First-principles data

The (101) surface plane of La5In3 (space group I4/mcm, No. 140) (11.0 Å slab) was studied in HSE, where its calculated energy band gap equals 0.00 eV.
Within HSE, the (100) surface of CaRhPtGa2 (space group P4/nmm) (6.4 Å film) is found to have a calculated energy band gap of 0.00 eV.
Within HSE, the (010) surface plane of LaZrNbN3 (space group P21/m, No. 11) (9.9 Å slab) is found to have a calculated energy band gap of 0.00 eV.
The (10-10) surface of Mg4AuZn3 (space group R-3m) (6.6 Å film) was studied in HSE03, where its calculated energy band gap equals 0.00 eV.